Simulation summary

Formula	Symmetry	Functional	Compression modulus [GPa]
ordered In₀.₅Ga₀.₅S	R3m, No. 160	PBE+D3(BJ)	32
Ba₃Cu₂As₄	C2/m, No. 12	PET-OMat-S (machine-learned potential)	38